{"formula": "tetragonal LaRuNiGa2", "sg": "P4/nmm", "case": "neutral missing Ga atom (4-fold site), 30-atom host supercell", "xc": "DFT-PBEsol", "D(E) averaged from about 0.4 eV below to about 0.4 eV above E_F [states/eV per atom]": 0.703}
{"formula": "monoclinic Pb2HgO2Cl2", "sg": "C2/m", "xc": "MS2", "theoretical E_g (direct) [eV]": 2.603}
{"formula": "tetragonal ZrTaC2(100) slab", "sg": "P4/nmm", "case": "6.4 Å thick film", "xc": "DFT-HSE06", "remark": "doubtful: it includes the strain energy of another functional's geometry", "E_surf [J m-2]": 3.51}
{"formula": "Zr2TiN", "sg": "P63/mmc", "case": "(11-20) surface, 4.8 Å film", "xc": "DFT-PBEsol", "E_surf [J m-2]": 2.05}
{"formula": "orthorhombic ordered AgCl0.5Br0.5(100) slab", "sg": "Fmm2", "case": "11.2 Å thick film", "xc": "DFT-HSE06", "E_surf [J m-2]": 0.08}
{"formula": "ScZr2N3", "case": "(10-10)-cut slab, approx. thickness: 11 Å, orientation: {211} (parent cubic basis), substitution: C for outermost N", "xc": "DFT (LDA)", "vacuum work function [eV]": 4.18}
{"formula": "trigonal RbGaPH", "sg": "P3m1", "xc": "DFT-PBEsol", "lowest optical phonon frequency at Γ (imaginary shown as negative) [cm⁻¹]": 83.64}
{"formula": "monoclinic Ac2Cu2O5(001) slab", "sg": "C2/m", "case": "9.8 Å thick film", "xc": "DFT-r2SCAN", "mean nearest-neighbour (NN) spacing [Å]": 2.015, "slab thickness between the outermost nuclei [Å]": 7.368, "minimum nearest-neighbour distance [Å]": 1.835}